Calculated properties

monoclinic Ag4AuSn [C2, no. 5] | MACE-MPA-0 (machine-learned potential) | G_Hill 19.13 GPa | isotropic Young's modulus in the Voigt–Reuss–Hill (VRH) scheme 52.75 GPa | highest Γ-point phonon frequency of the simulation cell 133.3 1/cm | enthalpy of mixing ΔH_mix from the R32 end members Au5Sn and Ag5Sn -25.92 meV atom⁻¹ | ν (Hill average) 0.378 | longitudinal wave speed c_L in a polycrystal 2.992 km/s
tetragonal TiAlSe [P4/nmm, no. 129] | MACE-MPA-0 (machine-learned potential) | G_Hill 53.28 GPa | isotropic Young's modulus in the Voigt–Reuss–Hill (VRH) scheme 133.1 GPa | C11 139.4 GPa | C12 99.44 GPa | C13 45.61 GPa | C33 142.5 GPa
B1 indium monoselenide, +0.75% biaxial strain in the (001) plane | HSE06 | atomic volume 25.3 Å^3/atom
monoclinic CaC2N2Se2 [C2/c, no. 15], +3.6% uniaxial strain along [010] | HSE06 | atomic volume 19.4 Å^3/atom